Simulation summary

InCl$_3$/TiN(100), clean surface (coverage 0.86 per nm², intact) was studied in rev-vdW-DF2 (remark: partly dissociated, with a bond stretched by over 18%), where its minimum Cl-Ti distance between adsorbate Cl and surface Ti equals 2.45 angstrom.

Within r²SCAN+rVV10, SiMeCl3 adsorbed on bare C54-TiSi2(001) (coverage 0.64 per nm², intact) (remark: the thin slab distorts; the surface is metastable, as it has a lower form; at best metastable, as a reacted form is lower in r2SCAN+rVV10) is found to have a minimum Cl-Ti distance between adsorbate Cl and surface Ti of 2.79 angstrom, a largest adsorption-induced change in Si-Cl bond length of 0.039 angstrom, a largest adsorption-induced change in Si-C bond length of -0.006 angstrom and a largest adsorption-induced change in C-H bond length of 0.002 angstrom.

Si2Cl6 adsorbed on bare anatase TiO2(101) (coverage 0.86 per nm², intact) was studied in r²SCAN+rVV10 (remark: at best metastable, as a reacted form is lower in r2SCAN+rVV10), where its minimum Cl-Ti distance between adsorbate Cl and surface Ti equals 2.87 angstrom, its largest change in Si-Si bond length on adsorption equals 0.043 angstrom and its largest adsorption-induced change in Si-Cl bond length equals 0.025 angstrom.